Q: What does LAK with a full core hole on r2SCAN geometries give for an O atom (neighbours Ga at 1.84 Å (which has 4 O), Zn at 1.93 Å (4 O), Zn at 2.05 Å (4 O); 2.95 Å from the defect) at an O vacancy (charge 0; the missing O was bonded to 1 Ga and 3 Zn; nearest metals Zn at 1.7 Å, Zn at 1.8 Å, Ga at 1.8 Å, Zn at 2.6 Å and In at 3.4 Å) in amorphous InGaZnO4 (1 eV broadening, energy scale calibrated to ZnO's measured peak) (remark: not checked against measurements; a learned potential made the glass)?
A: The peak cross-section of the O K-edge absorption (1st of 4 peaks) is 1.22 Mb, the peak cross-section of the O K-edge absorption (2nd of 4 peaks) is 0.83 Mb, the peak cross-section of the O K-edge absorption (3rd of 4 peaks) is 0.73 Mb and the peak cross-section of the O K-edge absorption (4th of 4 peaks) is 0.37 Mb.